{"formula": "hydrogen-covered silicon (111) surface", "case": "neutral Sb atom on Si's site, 1.15 nm² supercell", "xc": "r²SCAN+rVV10", "mean Sb–host bond length with Sb in the top atomic layer [Å]": 2.55, "avg. Sb-host bond length (Sb in atomic layer 2) [Å]": 2.56, "mean Sb–host bond distance with Sb in the 3rd atomic layer [Å]": 2.56, "mean length of the Sb atom's bonds to the host (in the fourth atomic layer) [Å]": 2.55, "mean length of the Sb atom's bonds to the host (in the eighth atomic layer) [Å]": 2.55, "mean length of the Sb atom's bonds to the host (in the top atomic layer, without that site's H) [Å]": 2.58}